* reaction Al(CH3CH(CH2)CH3)(acac)* → Al(CH3CH(CH2)CH3)* + acac* on Al/Cu-terminated θ-CuAl2(101), acac: acetylacetonate: r²SCAN+rVV10//rev-vdW-DF2 (remark: this method puts whole depositions too far uphill) reaction energy (each species adsorbed separately) 0.69 eV
* Bi3SbTe6 [#166], interstitial Mo atom (Mo_i), ordered alloy, under the most favorable growth conditions for the defect, Δμ_Mo = -0.48 eV relative to the elemental phase: r²SCAN+rVV10 with HSE06 band edges (remark: a lower state may be missing; the defect may not keep this charge in a larger cell; not checked against measurements) formation energy with Fermi level at valence band top (charge +5) 2.06 eV, formation energy with Fermi level at valence band top (charge +4) 1.53 eV, formation energy with Fermi level at valence band top (charge -1) 3.66 eV, formation energy with Fermi level at valence band top (charge -2) 4.63 eV, formation energy with Fermi level at valence band top (charge -3) 5.41 eV
* alpha-quartz SiO2, Hg substituting for Si (Hg_Si), charge +1, spin 3/2, about C1 symmetry, nucleus: O with 2 Si at 1.60 to 1.62 Å, 2.54 Å from the atom with the most spin: HSE06 (remark: a lower, rearranged state exists; the ground state is unsure) net p spin on the atom (in its PAW sphere) 0.028 electrons
* the reaction Ru(CH2CHCHCH2)(PhEt)* → Ru(CH2CHCHCH)(PhEt)* + H* on Ru(10-15) precovered with 11.8 H per nm², 1.69 nm² cell, PhEt: ethylbenzene: r²SCAN+rVV10//rev-vdW-DF2 (remark: the same calculation in rev-vdW-DF2 missed its lab check on clean surfaces' barriers; the barrier may be too low, as DFT didn't follow the whole path) energy of the transition state relative to the gas-phase reactant -2.86 eV
* freestanding HfO2 membrane with (-111) faces and 6 cation layers, derived from the monoclinic P21/c polymorph, with 2 H2O taken up on each face, doped with 2 N for O and 1 O vacancy per 44 Å² cell, dopants in the middle layers: r²SCAN on r²SCAN+rVV10 geometries (remark: not checked against measurements) solution energy (taking up NH3 and giving off H2O) 3.308 eV per N
* β-Si3N4(0001) (NH2: 6.0/nm², NH: 6.0/nm²), reaction N-H* + N-Al(NH2)2* → (N)2Al(NH2)* + NH3 (condensation; following N-H* + AlMe3 → N-AlMe2* + CH4 and then N-AlMe2* + NH3 → N-AlMe(NH2)* + CH4 and then N-AlMe(NH2)* + NH3 → N-Al(NH2)2* + CH4; the grafted Al is bonded to one N and two NH2 of the surface), simulation box cross-sectional area: 1.50 nm2: RPBE//r²SCAN+rVV10 (remark: not checked against measurements) reaction energy (to the separated products) 0.51 eV, reaction energy (to the separated products, at the best site found) -0.40 eV, reaction energy (to the adsorbed products, before desorption) 0.59 eV, desorption energy of the gaseous product -0.08 eV
* solid Re(C10H15)(CO)3 (C10H15 has SMILES CC1=C(C)CC(C)=C(C)[CH-]1), molecular crystal, space group P21/c, 4 formula units per primitive cell, hypothetical packing copied from the Mn analogue: PBE0-D4//rev-vdW-DF2 (remark: the same calculation in rev-vdW-DF2 missed its lab check on differences between like compounds; melting and decomposition are ignored; this method overstates metal-organics' vapor pressures, on average over tenfold) log10 of the vapor pressure in Pa (25 °C) 1.3, log10 of the vapor pressure in Pa (75 °C) 3.3, log10 of the vapor pressure in Pa (125 °C) 4.9, sublimation temperature at a vapor pressure of 1 Torr 317 K
* TiO2 [#141], mode I cleavage on (110), anatase structure, cut between atomic planes 1.34 Å apart, with Ti and O outermost on both sides: PBEsol on rescaled r²SCAN geometries (remark: not checked against measurements; may depend on the slab's thickness; the clean faces are a reconstruction, which may need heat to form) relaxed work of separation (both faces together, in the 1×1 cell) 2.22 J/m²
* monoclinic ZrO2 [#14], Co substituting for Zr (Co_Zr), charge -2, spin 3/2, about C1 symmetry, nucleus: Co with 6 O at 2.06 to 2.32 Å, part of the defect and with the most spin: HSE06 (remark: not checked against measurements) quadrupole coupling eQVzz/h of ⁵⁹Co 62.7 MHz, field-gradient asymmetry η 0.82
* the reactant complex of the gas-phase silylation RhCl3 + Si2Cl6 → Rh(SiCl3)Cl2 + SiCl4, singlet: ωB97M-V//ωB97X-D3(BJ) (remark: not checked against measurements; a ground state's spin is unsure) enthalpy at 298 K relative to the separated reactants -75.7 kJ/mol
* am-InGaZnO4 with a surface OH concentration of 6.9 per nm², C atom (in C2H7NSi; bonded to 3 H and N; one of 2 alike) of the adsorbed product of the step O-H* + O-SiH(NMe2)2* → (O)2SiH(NMe2)* + HNMe2 (earlier: SiH(NMe2)3 binds at O-H and loses NMe2 as HNMe2), adsorbed at an areal density of 0.86/nm²: HSE06 ΔSCF on r²SCAN+rVV10 geometries (remark: its lab check passed, but had no case like this; one small patch, and a learned potential made the glass; the surface is metastable, as it has a lower form; the product may have lower forms) core-level C 1s binding energy (from the vacuum level of the adsorbate-free surface, calibrated to one measured line) 290.51 eV
* amorphous ternary oxide containing gallium and zinc in a mole ratio of 5 to 1, O atom (bonded to 3 Ga at 1.82 to 1.97 Å), defect-free quenched configuration #4: r²SCAN with semicore states (remark: such values missed their lab check; a learned potential made the glass) quadrupole coupling C_Q of ¹⁷O 4.79 MHz
* β-Ga2O3 [#12], complex of C substituting for O and an interstitial H atom (C_O–H_i), O site type: 3 × Ga at mean 1.91 Å, spin polarization 0 μB at q = +3 and 1 μB at q = +2, metastable minimum used for q = +3: HSE06 (remark: it has rearranged away from the named sites; one charge is never the lowest (negative U)) transition level above valence band (+3/+2) 1.96 eV, transition level below conduction band (+3/+2) 2.25 eV
* Ca segregated at the Σ9 (114)[1-10] symmetric tilt grain boundary in bcc Mo, solute coverage of one atom per 0.84 nm²: r2SCAN (remark: not checked against measurements) free-surface segregation energy from a substitutional site in bulk Mo (negative if bound) (solute at its most stable site on either fracture surface) -4.49 eV
* gaseous Sc(SMe)3, name: tris(methanethiolato)scandium: ωB97M-V without VV10//ωB97X-D3(BJ) (remark: not checked against measurements) mean static electronic polarizability 20.9 Å³
* RuTi [#221], N_i diffusion, rate-limiting transition state for 3D diffusion, N with 2 Ti and 4 Ru neighbors: r2SCAN (remark: rough, from a coarse k-mesh) relaxation volume 9.8 Å³
* Si(100)-(2×1):Cl with one Cl per dimer atom, etch step Cl2(g) → Cl (on the site's neighbour Si) + Cl (on the site's own Si), with the surface's Si-Si parted (the first reaction of Cl2 near the Si-Si back bond of (*O)(*Si)(*SiCl)SiCl; O inserted in one of its back bonds), simulation box with 1.18 nm² in-plane area: rev-vdW-DF2//r²SCAN+rVV10 (remark: not checked against measurements) adsorption energy before reaction (negative if bound) -0.21 eV, reaction energy (from the separated reactants to the product) -2.20 eV
* gas-phase formation of Ti(PH2)I3 and HI from TiI4 and PH3 by protonolysis: ωB97M-V//ωB97X-D3(BJ) (remark: this method missed its lab check on transition metals' reaction enthalpies) reaction enthalpy at 298 K 103.5 kJ/mol, Gibbs energy of reaction at 100 °C and 1 bar 93.7 kJ/mol, Gibbs energy of reaction at 200 °C and 1 bar 90.5 kJ/mol, Gibbs energy of reaction at 300 °C and 1 bar 87.0 kJ/mol, Gibbs energy of reaction at 400 °C and 1 bar 83.4 kJ/mol
* amorphous indium gallium zinc oxide with an atomic ratio of In:Ga:Zn = 2:3:1, Ga atom (bonded to 4 O at 1.82 to 1.87 Å) (the higher in coupling of 2 such), defect-free quenched configuration #5: r²SCAN with semicore states (remark: such values missed their lab check; a learned potential made the glass) quadrupole coupling C_Q of ⁷¹Ga 8.2 MHz
* Ge–Ge oxidation by H2SO5(aq) in the GeH2(OH)-GeH3 cluster model of Ge, +3 explicit H2O, [preassociated etchant] = 1 M, stepwise oxidation: LC-ωPBE-D3(BJ)/SMD//B3LYP-D4 (remark: this method missed its lab check; the change with temperature is unreliable; B3LYP-D4 and ωB97M-V disagree, so the saddle may be misplaced; ωB97M-V's barriers for Ge and SiGe are far above those from measured etch rates) log10 of the Eyring rate per bond in s⁻¹ (80 °C, 1 mol/L of preassociated etchant) -8.9, log10 of the Eyring rate per bond in s⁻¹ (130 °C, 1 mol/L of preassociated etchant) -7.2
* Ca on Ga's site with added H near the interface of Al2O3 on GaN(0001), 3.3 Å deep in GaN, interface 1, Ga-face (0001) GaN/Al2O3: HSE06 (remark: one site in one model; shallow levels aren't counted; its depth differs with its charge) stable charge with the Fermi level at the VBM of GaN 2 e, stable charge with the Fermi level at the CBM of GaN 0.00 e
* Rh(acac)(CO)2* → Rh(acac)(CO)* + CO* on Rh(211) with 7.9 O per nm² preadsorbed, 1.78 nm² cell, acac: acetylacetonate: harmonic transition-state theory on rev-vdW-DF2 (remark: this method missed its lab check on clean surfaces' barriers; the surface itself rearranges; may be too fast, as any rise to the separated fragments isn't counted) log10 of the forward rate constant in s⁻¹ (200 °C) 3.3, log10 of the forward rate constant in s⁻¹ (300 °C) 4.8, log10 of the forward rate constant in s⁻¹ (400 °C) 5.9
* gas-phase dissociative electron attachment e⁻ + Ni(MeCp)(OH) → Ni(OH) + MeCp⁻: CCSD(T)//ωB97X-D3(BJ) (remark: not checked against measurements; spin-contaminated) thermochemical threshold energy at 0 K 2.24 eV
* amorphous In-Ga-Zn oxide (In:Ga:Zn = 3:2:1), In atom (bonded to 6 O; to 5 O without the defect; 2.60 Å from the defect) at interstitial H (charge +1; as a hydroxyl; nearest metals In at 2.6 Å, In at 2.7 Å, In at 2.7 Å, Ga at 2.8 Å and In at 3.0 Å): LAK on r²SCAN geometries (remark: such values missed their lab check, which had only other elements; a learned potential made the glass) quadrupole coupling C_Q of ¹¹⁵In -261 MHz
* α-AlF3(01-12) at the pentacoordinated surface site, ligand transfer F* + CCl4 → Cl* + CFCl3, which hands Cl to a top Al atom (originally bonded to 5 F), periodic surface cell, 1.92 nm² in area: RPBE//r²SCAN+rVV10 (remark: r2SCAN+rVV10 missed its lab check on barriers; the saddle may be that of another motion) activation barrier (from the adsorbed state) 0.76 eV, transition-state energy (relative to the separated reactants) 1.15 eV, reverse barrier (from the adsorbed products) 0.05 eV
* gaseous Rh(MeCp)(C2H4)2, name: bis(ethylene)(methylcyclopentadienyl)rhodium: G0W0@ωB97X-D3(BJ)//ωB97X-D3(BJ) (remark: not checked against measurements) binding energy of occupied level 19 (counted from the highest, with levels of like energy grouped) 15.0 eV, binding energy of occupied level 20 (counted from the highest, with levels of like energy grouped) 15.9 eV, binding energy of occupied level 21 (counted from the highest, with levels of like energy grouped) 16.8 eV, binding energy of occupied level 22 (counted from the highest, with levels of like energy grouped) 17.7 eV, binding energy of occupied level 23 (counted from the highest, with levels of like energy grouped) 18.1 eV, binding energy of occupied level 24 (counted from the highest, with levels of like energy grouped) 18.7 eV
* wurtzite GaN [P63mc], Fe on Ga's site next to interstitial Li, charge 0, Cs symmetry, local vibrational mode: the highest of 6: RPBE at r²SCAN's lattice harmonic wavenumber 783 cm-1
* a Ga vacancy near the interface of Si3N4 on the polar faces of Al0.25Ga0.75N, 3.2 Å into the Al0.25Ga0.75N from interface 1, the metal face, (0001), of Al0.25Ga0.75N against Si3N4, at a site bonded to 4 N, Fermi level at the VBM of Al0.25Ga0.75N, against α-Ga: HSE06 (remark: one site in one model; the defect moves or rebonds away from this site; a hybrid's energy for a metal is a doubtful reference; not checked against measurements) formation energy (charge +4) 4.24 eV, formation energy (charge +3) 4.40 eV
* elementary step (CH3)2NNH2* + * → CH3N(CH2)NH2* + H* on Co(0001): optB88-vdW//rev-vdW-DF2 (remark: not checked against measurements) reaction energy (each species adsorbed separately) -0.04 eV
* amorphous ternary oxide containing gallium and zinc in a mole ratio of 2 to 1, Ga atom (bonded to 4 O at 1.83 to 1.88 Å), defect-free quenched configuration #4: LAK on r²SCAN geometries (remark: such values missed their lab check; a learned potential made the glass) quadrupole coupling C_Q of ⁷¹Ga 6.1 MHz
* W-O bond breaking by acid hydrolysis (H3O⁺, aqueous) in the WO2(OH)-OWO2OH cluster model of WO3, extra explicit H2O: 3, etchant: 1 mol/L, reaction type: hydrolysis: LC-ωPBE-D3(BJ)/SMD//B3LYP-D4 (remark: this method missed its lab check; includes the metal's uptake of water; the metal may hold too few waters; forms with a further bridge, which can be much lower, were left out) Gibbs energy of the reactant complex relative to the separated reactants (25 °C) -18.9 kJ/mol, Gibbs energy of the transition state relative to the separated reactants (W-O breaks, 25 °C) 27.1 kJ/mol, Gibbs energy of the product complex relative to the separated reactants (25 °C) 12.1 kJ/mol
* Si0.5Ge0.5(001)-(2×1) at the Si in-plane lattice parameter (ε = −2.0%), otherwise clean, reaction SbH* → Sb* + H* (decomposition of an adsorbed fragment; the group's H moves to a surface Si atom that is two bonds from its site) bridging the two atoms of one dimer (Si and Si), slab model with a 2.36 nm² lateral cell: rev-vdW-DF2//r²SCAN+rVV10 (remark: r2SCAN+rVV10 missed its lab check on barriers; one random arrangement of the alloy) activation barrier 0.31 eV, reverse barrier 0.49 eV